Crystal	Case	Theory	Remark	Molecular desorption activation energy from the local Arrhenius slope at 250 °C [eV]	log10[k_des,mol (s⁻¹)] at 150 °C	log10[k_des,mol (s⁻¹)] at 250 °C	log10[k_des,mol (s⁻¹)] at 350 °C
amorphous SiO2 film surface with an areal OH density of 4.1/nm²	tetrakis(dimethylamido)hafnium adsorbed on a full inhibitor layer of 1,2,4-triazole (bound by triazole + OH* → C2H2N3* + H2O; 3.4 per nm²), less one molecule per cell,, 1.45 nm² cell	transition-state theory on ωB97M-V//r²SCAN+rVV10	not checked against measurements; one patch of a glass that a learned potential made; the slab has a lower form; with estimated vibrations	1.19	8.1	10.9	12.7